Simulation summary

At the r²SCAN level, an In atom (with a share of the trapped electrons; neighbours O at 2.10, 2.19, 2.21, 2.34 and 2.50 Å; nearest metal In at 2.74 Å; 2.72 Å from the defect) at interstitial H (charge -1; as a hydroxyl; nearest metals In at 2.6 Å, In at 2.7 Å, In at 2.7 Å, In at 3.0 Å and In at 3.1 Å) in amorphous oxide with a metal composition of In:Ga:Zn = 4:1:1 (remark: such values missed their lab check, which had only other elements; a learned potential made the glass; it may ionize in a larger cell; metals trap two of the electrons, and in HSE06 such forms are almost never as stable as charge +1; the sign means little, as η is near 1) shows a quadrupole coupling C_Q of ¹¹⁵In of 315 MHz and a field-gradient asymmetry η of 0.91.
At the PBEsol ΔSCF on r²SCAN+rVV10 geometries level, a Cl atom (bonded to Si, and to Ir of the surface) of intact adsorbed SiMe2Cl2 on p(2×2)-O/Ir(111) (0.25 ML, fcc hollow) (adsorbed at an areal density of 0.98/nm²) (remark: not checked against measurements; at best metastable, as a reacted form is lower) shows a core-level Cl 2p3/2 binding-energy shift (relative to Cl bonded to Si in gaseous SiMe2Cl2, after adding the adsorbate-free surface's work function) of -0.80 eV.
According to PBEsol on r²SCAN geometries, Ga on Ru's site in RuAl (Pm-3m) (remark: not checked against measurements) has a solution energy (against bulk Ga and bulk Ru) of 0.40 eV.
According to r²SCAN, an In atom (bonded to 5 O; to 6 O without the defect; 2.59 Å from the defect) at an O vacancy (charge 0; the missing O was bonded to 2 In and 1 Ga; nearest metals Ga at 1.6 Å, In at 2.0 Å, In at 2.6 Å, In at 3.1 Å and In at 3.4 Å) in In-Ga-O in the amorphous phase (In:Ga at. ratio 2:1) (remark: not checked against measurements; a learned potential made the glass; with the core hole its sign may differ) has an initial-state In 1s binding-energy shift (relative to its element's mean in the defect-free film) of 0.28 eV and an initial-state In 1s binding-energy shift (relative to the same atom without the defect) of 0.21 eV.